Computed values

Q: What does DFT (r2SCAN) give for interstitial C paired with Mo substituting for Cu in Cu (copper) (space group Fm3̄m, cubic) (supercell of 108 sites, pair distance 4.09 Å, 1 shared host neighbour, C with 6 neighbouring Cu)?
A: The nearest C–Cu separation is 1.89 Å.